Calculations on NH2 adsorbed on Rh(211) precovered with 1.7 (Cp) per nm² (1.78 nm² cell) with rev-vdW-DF2 (remark: the search may have missed a lower arrangement of the layer) yield a shortest N–Rh bond length between adsorbate and surface of 2.05 angstrom and an internal N-H bond length of the adsorbate of 1.02 angstrom.